{"compound": "rock-salt AlN co-doped with 25 at.% Mg and 25 at.% Si (cation basis)", "system": "unstressed, disorder represented by a single Al₂₄Mg₁₂Si₁₂N₄₈ quasirandom cell", "method": "r²SCAN+rVV10", "remark": "not checked against measurements", "a-axis lattice parameter [angstrom]": 4.056}
{"compound": "wurtzite GaN with Mg on 8.33% of the cation sites and Hf on 8.33% of the cation sites", "system": "(0001) film at 0% biaxial strain, one quasi-random Ga40Mg4Hf4N48 cell", "method": "r²SCAN+rVV10", "remark": "not checked against measurements", "a-axis lattice parameter [angstrom]": 3.229, "lattice constant c [angstrom]": 5.189}
{"compound": "(Y + Cl)-doped rutile TiO₂ (8-f.u. cell, 2 Ti replaced with Y, 2 O replaced with Cl)", "system": "lowest arrangement found, stress-free, space group Imma, the ideal rutile cell's axes a ≤ b", "method": "r²SCAN+rVV10", "remark": "not checked against measurements", "cell length a [angstrom]": 4.858, "b [angstrom]": 4.858, "lattice parameter c [angstrom]": 3.177, "V/f.u. [Å³]": 37.17, "maximum lattice angle deviation from 90° [°]": 7.5}
{"compound": "Al-doped rutile TiO₂ with 2 Al replacing Ti and 1 O vacancy per 8 formula units", "system": "most energetically favorable configuration examined, (001) film with +1% biaxial misfit strain, symmetry Cm, ideal rutile parent-cell axes a ≤ b", "method": "LDA", "remark": "not checked against measurements", "cell length a [angstrom]": 4.549, "b [angstrom]": 4.549, "lattice parameter c [angstrom]": 2.909, "V/f.u. [Å³]": 30.09, "maximum lattice angle deviation from 90° [°]": 1.7}
{"compound": "random zinc-blende Ga0.25Al0.75Sb alloy", "method": "r2SCAN", "a-axis lattice constant [angstrom]": 6.168, "⟨d(Al-Sb)⟩ [angstrom]": 2.674, "⟨d(Ga-Sb)⟩ [angstrom]": 2.662}
{"compound": "strontium- and zirconium-codoped wurtzite AlN, with 4.17% and 4.17% of cation sites occupied, respectively", "system": "unstressed, disorder represented by a single Al₄₄Sr₂Zr₂N₄₈ quasirandom cell", "method": "r²SCAN+rVV10", "remark": "not checked against measurements", "a-axis lattice parameter [angstrom]": 3.163, "lattice constant c [angstrom]": 5.025}
{"compound": "Li₄RhH₄", "space_group": "I4/m", "method": "r2SCAN", "a-axis length [angstrom]": 6.249, "lattice parameter c [angstrom]": 4.076, "lab value": "a = 6.338, c = 4.113 Å (tetragonal, single crystal, single-crystal X-ray diffraction)"}
{"compound": "polar orthorhombic (Pca21) ZrO2 with Al on 6.25% of the cation sites and Ta on 6.25% of the cation sites", "system": "stress-free, one quasi-random Zr28Al2Ta2O64 cell", "method": "PBEsol", "remark": "not checked against measurements", "a-axis lattice parameter [angstrom]": 5.257, "lattice parameter b [angstrom]": 5.012, "lattice constant c [angstrom]": 5.045}
{"compound": "Ti-substituted Al₀.₇₅Sc₀.₂₅N in the rocksalt structure (cation-site occupancy: 12.5% Ti, 4.17% compensating vacancies)", "system": "unstressed, disorder represented by a single Al₂₈Sc₁₂Ti₆N₄₈ quasirandom cell", "method": "LDA", "remark": "not checked against measurements", "a-axis lattice parameter [angstrom]": 4.161}
{"compound": "β-Mn-type Mo₃Al₂C", "method": "r2SCAN", "a-axis length [angstrom]": 6.853, "lab value": "a = 6.862 Å (β-Mn type, polycrystal, powder x-ray diffraction)"}
{"compound": "wurtzite Al0.67Sc0.33N with Ga on 16.7% of the cation sites", "system": "(0001) film at -3% biaxial strain, one quasi-random Al24Sc16Ga8N48 cell", "method": "LDA", "remark": "not checked against measurements", "a-axis lattice parameter [angstrom]": 3.152, "lattice constant c [angstrom]": 5.166}
{"compound": "La-doped layered hexagonal Al₀.₇₅Sc₀.₂₅N (8.33% of cation sites, layers held flat)", "system": "unstressed, disorder represented by a single Al₃₂Sc₁₂La₄N₄₈ quasirandom cell", "method": "r²SCAN+rVV10", "remark": "not checked against measurements", "a-axis lattice parameter [angstrom]": 3.490, "lattice constant c [angstrom]": 4.371}
{"compound": "cubic (B1) AlN with 8.33% cation-site Zn and 8.33% anion-site O substitution", "system": "unstressed, disorder represented by a single Al₄₄Zn₄N₄₄O₄ quasirandom cell", "method": "PBEsol", "remark": "not checked against measurements", "a-axis lattice parameter [angstrom]": 4.067}
{"compound": "wz-GaN with a cation-site Lu concentration of 8.33%", "system": "(0001)-oriented film at +2% biaxial strain, single Ga₄₄Lu₄N₄₈ special quasirandom structure", "method": "r2SCAN", "remark": "not checked against measurements", "a-axis lattice parameter [angstrom]": 3.293, "lattice constant c [angstrom]": 5.151}
{"compound": "perovskite SrTiO3 with 1 Sr vacancy and 1 O vacancy in 4 formula units", "system": "lowest arrangement found, stress-free, space group P1, pseudocubic axes a ≤ b ≤ c", "method": "PBEsol", "remark": "not checked against measurements", "cell length a [angstrom]": 3.794, "b [angstrom]": 3.936, "lattice parameter c [angstrom]": 3.953, "V/f.u. [Å³]": 59.03, "⟨B–X–B⟩ angle (B = octahedral cation, X = bridging anion) [°]": 159.6, "maximum lattice angle deviation from 90° [°]": 0.3}
{"compound": "Pca2_1 Hf₀.₅Zr₀.₅O₂:La with 6.25% La on the cation sublattice and 1.56% compensating plus 1.56% uncompensated V_O on the O sublattice", "system": "unstressed, disorder represented by a single Hf₁₅Zr₁₅La₂O₆₂ quasirandom cell", "method": "LDA", "remark": "not checked against measurements", "a-axis lattice parameter [angstrom]": 5.219, "lattice parameter b [angstrom]": 5.014, "lattice constant c [angstrom]": 5.051}